DFT results

- Hf12In3Ga [P4/mmm], neutral Hf vacancy (site 5 of 5), 32-atom cell, from the pure elements: DFT-PBEsol E_f 2.27 eV
- Ga2Te5 (digallium pentatelluride) [#12], two-dimensional crystal, 2L: rVV10 electron affinity 4.40 eV
- Sc4GeTe4 [#12], (110)-oriented surface, 11.3 Å thin film: DFT (LDA) (remark: doubtful: it includes the strain energy of another functional's geometry) surface energy σ 1.14 J m-2
- CdSnPAs [#1], Se at the P position, 1-in-10 replacement: DFT-PBEsol (remark: doubtful) substitution energy E_sub -0.12 eV
- WTiMo2Se7S [#1], well-separated dopants: TM DOS near EF (about ±0.4 eV) 0.364 states/eV per atom
- Ti3C2Si [#194], Zr at the Ti position (3-fold site), 1-in-24 replacement: DFT (r2SCAN) substitution energy E_sub 0.36 eV
- Li2AlGaTe4 [#7]: hybrid DFT (HSE06) calculated bandgap 2.59 eV
- Ta2W3Mo2 [#166]: r2SCAN+SOC ΔEf -0.13 eV/atom
- BeP2 (beryllium diphosphide) [#15], Co at the P position (site 1 of 5), 1-in-48 replacement: r2SCAN+rVV10 (remark: doubtful: it includes the strain energy of another functional's geometry) substitution energy E_sub 2.79 eV
- Ti4CuNiAl6 [#164]: HISS calculated bandgap 0.00 eV
- Ta6CrGa [#200]: MACE-MPA-0 (machine-learned potential) bulk modulus B0 140 GPa
- LaPtAlSi2 [I4mm], (100) surface, 10.9 Å film: PET-OMAD-S (machine-learned potential) surface energy σ 1.02 J m-2